Simulation summary

compound  case  theory  remark  result
α-quartz SiO2(0001), 9.7 geminal silanols/nm², after OH → Cl exchange of 6.3 per nm²  one impact of a neutral 50 eV Ar atom, incident along the normal, aimed at a point 0.1 Å from the highest Si atom, on a line that passes 1.97 Å from Cl 2.7 Å above the top and 1.32 Å from H 1.7 Å above the top, slab at 0 K  r²SCAN molecular dynamics  not checked against measurements; the total energy wasn't well conserved; one trajectory, not a mean  kinetic energy of the reflected Ar 0.38 eV; share of its energy that the reflected Ar keeps 0.8 %; kinetic energy of the HCl (loose before the impact) ejected from the front 2.01 eV; rotational and vibrational kinetic energy of the HCl (loose before the impact) ejected from the front (as it comes clear) 0.09 eV
initially bare Si(100), with buckled dimers (p(2×2)), after adding 13.5 F per nm²  one impact of a neutral 35 eV Ar atom, incident along the normal, on a line that passes 0.72 Å from F 1.0 Å above the top and 1.81 Å from Si 0.2 Å below the top, slab at 0 K  r²SCAN molecular dynamics  not checked against measurements; one trajectory, not a mean  kinetic energy of the reflected Ar 0.99 eV; share of its energy that the reflected Ar keeps 2.8 %; exit angle of the reflected Ar (from the normal) 20 degrees; scattering angle of the reflected Ar (from its incident direction) 160 degrees; kinetic energy of the SiF2 ejected from the front 0.36 eV; exit angle of the SiF2 ejected from the front (from the normal) 23 degrees
slab of Si0.5Ge0.5(100)-(2×1) with one Cl at each end of every surface dimer  one impact of a neutral 15 eV Ar atom, incident along the normal, aimed at a point 0.1 Å from the middle of the widest gap between the top atoms, on a line that passes 1.85 Å from Ge 1.2 Å below the top and 0.23 Å from Ge 2.5 Å below the top, slab at 0 K  r²SCAN molecular dynamics  not checked against measurements; one trajectory, not a mean  kinetic energy of the reflected Ar 3.22 eV; share of its energy that the reflected Ar keeps 21.5 %; exit angle of the reflected Ar (from the normal) 6 degrees; scattering angle of the reflected Ar (from its incident direction) 174 degrees
hydroxylated monoclinic HfO2 (-111) with terminal and bridging OH densities of 2.3 and 2.3 nm⁻², after substitution of Cl for OH at 3.1 nm⁻²  one impact of a neutral 50 eV Ar atom, incident along the normal, aimed at a point 0.1 Å from the highest Hf atom, on a line that passes 1.87 Å from O at the top and 0.10 Å from Hf 1.0 Å below the top, slab at 0 K  r²SCAN molecular dynamics  not checked against measurements; the pseudopotentials make the closest collision's repulsion too high; the total energy wasn't well conserved; one trajectory, not a mean  kinetic energy of the reflected Ar 21.74 eV; share of its energy that the reflected Ar keeps 43.5 %
initially bare TiN(100), after 5.6 exchanges per nm² of N for O  one impact of a neutral 25 eV Ar atom, incident along the normal, aimed at a point 0.1 Å from the highest Ti atom, on a line that passes 0.10 Å from Ti 0.2 Å below the top and 1.94 Å from N at the top, slab at 0 K  r²SCAN molecular dynamics  not checked against measurements; one trajectory, not a mean  kinetic energy of the reflected Ar 3.04 eV; share of its energy that the reflected Ar keeps 12.1 %; exit angle of the reflected Ar (from the normal) 13 degrees; scattering angle of the reflected Ar (from its incident direction) 167 degrees